Simulation summary

| formula | space group | theory | isotropic aggregate V_S [km/s] | Debye temperature from elastic constants [K] |
|---|---|---|---|---|
| ordered Ba0.5Sr0.5IBr | Pmn21 | PET-OMat-S (machine-learned potential) | 1.437 | 144.2 |
| MoRuIrO6 | P3m1 | DFT (PBEsol) | 3.223 | 509.2 |
| Ag2Al2TeSe3 | C2 | PET-MAD-S 1.6+D3(BJ) (machine-learned potential) | 1.779 | 202.6 |
| nickel monoboride | Cmcm | r2SCAN meta-GGA | 4.084 | 682.5 |
| Cs2AlGaF8 | I4/mmm | DFT (PBEsol) | 2.576 | 341.7 |
| ScPt2Ni | P4/mmm | HSE06 hybrid DFT | 2.631 | 355.2 |
| Mn2WSi | Ama2 | r2SCAN meta-GGA | 3.428 | 496.2 |
| ordered AlAs0.25Sb0.75 | I-42m | DFT (PBEsol) | 2.737 | 300.1 |
| In4Al3N7 | R3m | DFT (PBEsol) | 3.447 | 484.9 |
| Cs2Rb2TeHI | Imm2 | PET-MAD-S 1.6+D3(BJ) (machine-learned potential) | 1.248 | 118.4 |
| HgZn3S2Se2 | Pm | DFT-LDA | 2.144 | 257.0 |
| Pb5SnTe6 | C2/m | rev-vdW-DF2 | 1.806 | 181.5 |